Computed values

When thermal ALD of Mo on Mo(110) from MoBr4, then O2, then NH3 (doses: 10 Pa for 2 s then 100 Pa for 10 s then 100 Pa for 10 s, with 5 s purges) is calculated with a mean-field microkinetic model on r2SCAN+rVV10//rev-vdW-DF2 (worse than guessing on published processes) (remark: this model missed its lab check; saturation is unsure, as dense layers rebuild the surface; no growth of Mo, with solid MoO2 favoured; that may be false, as this functional puts deposition too far uphill), the net Mo gain per ALD cycle at a substrate temperature of 100 °C is 0.00 atoms/nm², the net Mo gain per ALD cycle at a substrate temperature of 200 °C is 0.00 atoms/nm², the net Mo gain per ALD cycle at a substrate temperature of 300 °C is 0.00 atoms/nm² and the net Mo gain per ALD cycle at a substrate temperature of 400 °C is 0.00 atoms/nm².